compound, symmetry, method, remark, E_form [eV atom⁻¹]
In4GaAsP4, Imm2, r²SCAN+D3(BJ), doubtful: it includes the strain energy of another functional's geometry, -0.37